1. reaction 2 NiCp(NO)(g) + SiCl4(g) + 8 H2(g) → Ni2Si(s) + 2 CpH(g) + 4 HCl(g) + 2 NH3(g) + 2 H2O(g): ωB97M-V with measured sublimation enthalpies and rev-vdW-DF2's formation energy of the solid (remark: this method missed its lab check) ΔH_298K for the reaction -7.76 eV
2. reaction Ru(C6H6)(chd)(g) + 5/2 (CH3)3CNH2(g) → Ru(s) + 39/4 C2H4(g) + 5/2 HCN(g), chd: 1,3-cyclohexadiene: ωB97M(2) with measured sublimation enthalpies (remark: the same calculation in ωB97M-V missed its lab check) ΔH_298K for the reaction 10.10 eV
3. reaction AlI3(g) + 1/4 [CuCl]4(g) → Cu(s) + AlClI2(g) + 1/2 I2(g): ωB97M-V with measured sublimation enthalpies (remark: this method missed its lab check) ΔH_298K for the reaction 0.01 eV
4. reaction IrCp(CO)2(g) + 23/4 O2(g) → Ir(s) + 5 CO2(g) + 2 CO(g) + H2(g) + 3/2 H2O(g): ωB97M(2) with measured sublimation enthalpies (remark: the same calculation in ωB97M-V missed its lab check) ΔH_298K for the reaction -23.56 eV
5. the reaction MoBr4(g) + 2 CH3CH2OH(g) → Mo(s) + 2 CH3CHO(g) + 4 HBr(g): ωB97M-V with measured sublimation enthalpies (remark: this method missed its lab check) ΔH_298K for the reaction 1.18 eV
6. reaction TiBr4(g) + 10/3 SiH3CH3(g) → TiSi2(s) + 4/3 SiBr3CH3(g) + 4 H2(g) + 2 CH4(g): ωB97M(2) with measured sublimation enthalpies and rev-vdW-DF2's formation energy of the solid (remark: the same calculation in ωB97M-V missed its lab check) ΔH_298K for the reaction -1.41 eV
7. the reaction Rh(acac)(cod)(g) + 25/2 H2(g) → Rh(s) + 2 CO(g) + 11 CH4(g), acac: acetylacetonate, cod: 1,5-cyclooctadiene: ωB97M-V with measured sublimation enthalpies (remark: this method missed its lab check) ΔH_298K for the reaction -8.69 eV
8. the reaction Ru(acac)3(g) + SiH3N(CH3)2(g) → RuSi(s) + 6/5 CH2CCCCH2(g) + CH3NCH2(g) + 3 CH3CHO(g) + 3 CO(g) + 41/10 H2(g), acac: acetylacetonate: ωB97M-V with measured sublimation enthalpies and rev-vdW-DF2's formation energy of the solid (remark: this method missed its lab check) ΔH_298K for the reaction 8.13 eV
9. the reaction Ti(N(CH3)2)4(g) + Al(CH3)3(g) + 7/2 H2(g) → TiAl(s) + 4 HN(CH3)2(g) + 3 CH4(g): ωB97M-V with measured sublimation enthalpies and rev-vdW-DF2's formation energy of the solid (remark: this method missed its lab check) ΔH_298K for the reaction -1.46 eV
10. reaction Co(tmeda)Cl2(g) + 4 SiH3Cl(g) → CoSi2(s) + tmeda(g) + 2 SiHCl3(g) + 5 H2(g), tmeda: tetramethylethylenediamine: ωB97M-V with measured sublimation enthalpies and rev-vdW-DF2's formation energy of the solid (remark: this method missed its lab check) ΔH_298K for the reaction -2.23 eV
11. the reaction NiCp2(g) + 2/3 Si3H8(g) → NiSi2(s) + 2 CpH(g) + 5/3 H2(g): ωB97M-V with measured sublimation enthalpies and rev-vdW-DF2's formation energy of the solid (remark: this method missed its lab check) ΔH_298K for the reaction -2.34 eV
12. the reaction 3 Ir(EtCp)(cod)(g) + 10 SiH3Cl(g) → Ir3Si5(s) + 3 cyclo[C(CHCH3)CHCHCHCH](g) + 3 CHCCCH(g) + 5 SiCl2(g) + 6 C2H2(g) + 51/2 H2(g), cod: 1,5-cyclooctadiene: ωB97M(2) with measured sublimation enthalpies and rev-vdW-DF2's formation energy of the solid (remark: the same calculation in ωB97M-V missed its lab check) ΔH_298K for the reaction 34.50 eV
13. reaction Pt(PF3)4(g) + SiH3N(CH3)2(g) → PtSi(s) + HN(CH3)2(g) + 4 PF3(g) + H2(g): ωB97M(2) with measured sublimation enthalpies and rev-vdW-DF2's formation energy of the solid (remark: the same calculation in ωB97M-V missed its lab check) ΔH_298K for the reaction 0.77 eV
14. reaction TiBr4(g) + 7/2 [AlCl3]2(g) + 13/2 H2(g) → Al3Ti(s) + 4 AlBrCl2(g) + 13 HCl(g): ωB97M(2) with measured sublimation enthalpies and rev-vdW-DF2's formation energy of the solid (remark: the same calculation in ωB97M-V missed its lab check) ΔH_298K for the reaction 16.66 eV
15. reaction Al(CH3CH(CH2)CH3)3(g) + Ir(CH2CHCH2)3(g) → IrAl(s) + 7 CH3CCH(g) + 7 H2(g): ωB97M(2) with measured sublimation enthalpies and rev-vdW-DF2's formation energy of the solid (remark: the same calculation in ωB97M-V missed its lab check) ΔH_298K for the reaction 12.71 eV
16. reaction 2 Ru(EtCp)2(g) + 3 SiH2Cl2(g) → Ru2Si3(s) + 4 cyclo[C(CHCH3)CHCHCHCH](g) + 2 H2(g) + 6 HCl(g): ωB97M(2) with measured sublimation enthalpies and rev-vdW-DF2's formation energy of the solid (remark: the same calculation in ωB97M-V missed its lab check) ΔH_298K for the reaction 7.63 eV